DFT results

With SevenNet-0 (machine-learned potential), we obtain for CdNiC₂O₆ (space group R3̄) a VRH shear modulus G of 35.48 GPa, a VRH-averaged elastic modulus E of 95.21 GPa, a C11 of 195.9 GPa, a C12 of 100.5 GPa, a C13 of 71.46 GPa and a C33 of 99.22 GPa.
With PET-OMat-S (machine-learned potential), we obtain for ScPtCu (space group I4mm) a VRH shear modulus G of 36.33 GPa, a VRH-averaged elastic modulus E of 98.97 GPa, a C11 of 133.7 GPa, a C12 of 113.3 GPa, a C13 of 96.91 GPa and a C33 of 207.5 GPa.
Calculations on ordered Sn₀.₅Ge₀.₂₅Si₀.₂₅ (space group P3m1) with PET-OMat-S (machine-learned potential) yield a VRH shear modulus G of 25.92 GPa, a VRH-averaged elastic modulus E of 65.75 GPa, a C11 of 82.63 GPa, a C12 of 29.94 GPa, a C13 of 25.38 GPa and a C33 of 99.99 GPa.
With PET-OMAD-S (machine-learned potential), we obtain for TaNb₂AsP₂ (space group Imm2) a VRH shear modulus G of 91.95 GPa, a VRH-averaged elastic modulus E of 235.4 GPa, a ν_H of 0.280, a longitudinal sound speed in the polycrystalline material of 5.890 km s⁻¹, a v_t (polycrystal) of 3.256 km s⁻¹ and a Θ_D (elastic) of 428.0 K.
Calculations on SrHSI (space group P6₃mc) with PET-OMat-S (machine-learned potential) yield a VRH shear modulus G of 6.21 GPa, a VRH-averaged elastic modulus E of 16.78 GPa, a C11 of 27.65 GPa, a C12 of 19.13 GPa, a C13 of 15.51 GPa and a C33 of 19.90 GPa.
With PET-OMat-S (machine-learned potential), we obtain for Cu₂CdSnS₂Te₂ (space group Fmm2) a VRH shear modulus G of 19.64 GPa, a VRH-averaged elastic modulus E of 52.26 GPa, a highest Γ-point phonon frequency of the simulation cell of 272.5 cm-1, a ν_H of 0.330, a longitudinal sound speed in the polycrystalline material of 3.794 km s⁻¹ and a v_t (polycrystal) of 1.910 km s⁻¹.
With GGA-PBEsol, we obtain for lithium hexafluorotitanate (Li₂TiF₆) (space group P3̄1m) a VRH shear modulus G of 39.23 GPa, a VRH-averaged elastic modulus E of 97.02 GPa, a C11 of 104.0 GPa, a C12 of 30.47 GPa and a C13 of 39.96 GPa.
With MACE-MPA-0 (machine-learned potential), we obtain for BaIrGeO₆ (space group P312) (remark: not the ground state) a VRH shear modulus G of 30.79 GPa, a VRH-averaged elastic modulus E of 82.56 GPa, a C11 of 156.7 GPa, a C12 of 83.48 GPa, a C13 of 53.97 GPa and a C33 of 107.2 GPa.